DFT results

Formula  Space group  Functional  Result
CoPt$_{2}$  Cm, no. 8  r²SCAN  Bader partial charge averaged over Co sites 0.59 e; Bader partial charge averaged over Pt sites -0.30 e
Li2BiIrO6  R3  r²SCAN  Bader partial charge averaged over Li sites 0.90 e; Bader partial charge averaged over Bi sites 2.33 e; Bader partial charge averaged over Ir sites 2.24 e; Bader partial charge averaged over O sites -1.06 e
Ta$_{4}$Nb$_{3}$Re  P4/mmm, no. 123  r²SCAN  Bader partial charge averaged over Ta sites 0.24 e; Bader partial charge averaged over Nb sites 0.12 e; Bader partial charge averaged over Re sites -1.30 e
Sr$_{2}$PtIrO$_{6}$  C2/m, no. 12  r²SCAN  Bader partial charge averaged over Sr sites 1.62 e; Bader partial charge averaged over Pt sites 0.95 e; Bader partial charge averaged over Ir sites 2.17 e; Bader partial charge averaged over O sites -1.06 e
Ba$_{3}$PdCu  P2$_{1}$/m, no. 11  r²SCAN  Bader partial charge averaged over Ba sites 0.90 e; Bader partial charge averaged over Pd sites -1.77 e; Bader partial charge averaged over Cu sites -0.94 e
Pd$_{4}$B  C2/c, no. 15  r²SCAN  Bader partial charge averaged over Pd sites -0.11 e; Bader partial charge averaged over B sites 0.43 e
alpha-Na$_{2}$UO$_{4}$  -  r²SCAN  Bader partial charge averaged over Na sites 0.89 e; Bader partial charge averaged over U sites 2.94 e; Bader partial charge averaged over O sites -1.18 e
CsBe$_{2}$ScF$_{8}$  R-3, no. 148  r²SCAN  Bader partial charge averaged over Cs sites 0.95 e; Bader partial charge averaged over Be sites 1.78 e; Bader partial charge averaged over Sc sites 2.29 e; Bader partial charge averaged over F sites -0.85 e